Calculated properties

DFT (r2SCAN) gives Sr3TeO6 (P21/c) a high-frequency dielectric constant ε_∞ (r2SCAN) of 3.40.
DFT (r2SCAN) gives TiRh2Cu (P4/mmm) a mean energy for a set of vacant lattice sites of 1.78 eV.